According to RPBE//r2SCAN+rVV10, the ligand transfer Cl* + CH3COOH → CH3COO* + HCl, which hands CH3COO to a top Hf atom (originally bonded to 4 O and 3 Cl) on Cl-terminated (-111) surface of monoclinic HfO2 with 9.2 Cl atoms per nm² (1.31 nm² cell) (remark: not checked against measurements; a far lower form of the product probably exists; includes the strain of a crowded layer) has a reaction energy from the separated reactants to the adsorbed products, before desorption of 0.55 eV.

At the rev-vdW-DF2 level, the reaction Ir(acac)(CO)2* + O* → Ir(CO)2* + CH3C(O)2CHC(CH3)O* on Ir(111) (acac: acetylacetonate) (remark: this method puts whole depositions too far uphill) shows a reaction energy at infinite separation of the adsorbed species of 0.51 eV.

At the HSE06-D3(BJ)//r2SCAN+rVV10 level, the reaction MoCl4* + H2 → MoHCl3* + HCl on wurtzite CoO(0001) with 5.7 bridging OH per nm² (a model of cobalt's native oxide), carrying the product of MoCl5 → MoCl4* + Cl* (1.40 nm² cell) (remark: not checked against measurements; other bonds change too; the precursor's own reaction is doubtful) shows an adsorbed-product state energy with respect to the isolated reactants of -0.32 eV, a ΔE, separated reactants → separated products of 0.68 eV and a gaseous product desorption energy of 1.00 eV.

At the optB88-vdW//rev-vdW-DF2 level, the Ru(PF2)(PF3)* fragmentation step giving Ru(PF2)* + PF3* on an Ru(0001) slab (remark: this method puts whole depositions too far uphill) shows a reaction energy at infinite separation of the adsorbed species of 0.04 eV.

According to r2SCAN+rVV10, the reaction Si-O + H2O → Si-OH + H-O of one molecule with one Si-O bond in a-Hf2Si2O5N2 (at one 1.59 Å bond picked as typical, with the attacked Si bonded to 4 O, and the leaving O to 1 Si and 1 Hf at an angle of 129° to the bond) (remark: this method missed its lab check on reaction energies; a learned potential made the glass; other bonds change too; the search is unsure in glasses with a metal; the attacked bond doesn't fully break) has a reaction energy relative to the gas-phase molecule and the pristine glass (negative = exothermic) of 0.08 eV.

According to RPBE//rev-vdW-DF2, MoO2F* → MoO2* + F* on Mo(111) (remark: this method puts whole depositions too far uphill) has a reaction energy at infinite separation of the adsorbed species of 0.10 eV.

At the optB88-vdW//rev-vdW-DF2 level, the decomposition of adsorbed Al(N(CH3)2)(Me-amd) to adsorbed Al(Me-amd) and adsorbed N(CH3)2 on the Al/Ni-terminated (110) surface of NiAl (Me-amd: N,N'-dimethylacetamidinate) (remark: this method puts whole depositions too far uphill) shows a reaction energy at infinite separation of the adsorbed species of 0.94 eV.

According to r2SCAN+rVV10//rev-vdW-DF2, the decomposition of Mo(OH)* into MoO* and H* over the Mo/Si-terminated (110) facet of MoSi2 in its tetragonal phase (remark: this method puts whole depositions too far uphill) has a reaction energy at infinite separation of the adsorbed species of 0.10 eV.

According to r2SCAN+rVV10//rev-vdW-DF2, the dissociation step *Co(PF3)3 → *Co(PF3)2 + *PF3 on the (100) facet of CoSi terminated by both Co and Si (remark: this method puts whole depositions too far uphill; a bond is so stretched that an adsorbate may be little more than its pieces; the energy of spin polarization is rev-vdW-DF2's; the slab's lower magnetic state isn't used) has a reaction energy at infinite separation of the adsorbed species of -1.20 eV.

At the optB88-vdW//rev-vdW-DF2 level, loss of one H atom from adsorbed CH2OH to the surface, forming HCHO* and H*, on Si-terminated TiSi2 (C54) (111) (remark: not checked against measurements) shows a reaction energy at infinite separation of the adsorbed species of -0.62 eV.

According to RPBE//rev-vdW-DF2, the conversion of NH* to H* + N* on a δ-Ni2Si(100) slab terminated by its Ni layer (bulk axes b < a < c) (remark: not checked against measurements) has a reaction energy at infinite separation of the adsorbed species of 0.67 eV.

At the rev-vdW-DF2 level, the surface reaction Al(C2H5)3(ads) + TaF5(ads) → Al(C2H5)3F(ads) + TaF4(ads) on Al-terminated Al3Ta(110) (remark: this method puts whole depositions too far uphill) shows a reaction energy at infinite separation of the adsorbed species of -0.20 eV.